r²SCAN gives VAsO5 (P1) a crystal density of 2.82 g/cm³ and an atomization energy per atom of 4.65 eV atom⁻¹. r²SCAN predicts that YMnFeB2 (I-4m2) has a crystal density of 5.96 g/cm³, a signed distance to the hull of all other phases (positive above) of 58 meV per atom, an atomization energy per atom of 5.24 eV atom⁻¹ and a total DOS at the Fermi energy of 0.43 per eV per atom.